Calculated properties

According to PET-OMat-S (machine-learned potential), GaB3As4 (#215) has a ΔH_mix relative to GaAs (F-43m) and BAs (F-43m) of 175.0 meV atom⁻¹.